Q: What does r²SCAN+rVV10 give for a single Ni adatom on Cu(110)?
A: The d_min(adatom–Cu) at the saddle point of the lowest-energy hopping path is 2.28 angstrom, the vertical distance above the clean surface's outermost atom at the saddle of the minimum-barrier hop is 1.04 angstrom, the Bader charge at the saddle point for the most favorable hop is 0.05 e and the size of the adatom's Hirshfeld spin moment at the activated state of the easiest hop is 0.94 μB.